crystal  space group  method  remark  formation enthalpy [eV/atom]
orthorhombic Ni₃Ru₃Co  Imm2  PBEsol  -  0.13
trigonal PtCdF₆  P3̄1c  PBEsol  -  -1.68
monoclinic LuHOSe  P2₁/m  HSE06  doubtful: it includes the strain energy of another functional's geometry  -2.09
monoclinic Ni₄PtFe  C2/m  r2SCAN  doubtful: it includes the strain energy of another functional's geometry  -0.14
tetragonal LiNa₂SbSe₄  I4̄  SevenNet-l3i5 (machine-learned potential)  -  -0.74
cubic InCuPd₂  Fm3̄m  BEEF-vdW  -  -0.38
hexagonal TaMo₂TiS₈  P6̄m2  HSE06+D3(BJ)  doubtful: it includes the strain energy of another functional's geometry  -1.16
cubic Al₄RhCo₃  Im3̄m  PBEsol  -  -0.72